Calculated properties

With rev-vdW-DF2, we obtain for the reaction cyclo[C(CHC)CHCHCHCH]* → CHCHCHC(CH)CHC* on Ru(0001) precovered with 3.9 O per nm² (1.02 nm² cell) a transition-state C–C bond length for the bond being broken of 2.01 Å, an imaginary frequency of the transition state (magnitude, rigid slab) of 402 cm^-1, a q_Bader(ads) at the TS of -0.95 e and a ZPE difference between transition state and initial state of -0.08 eV.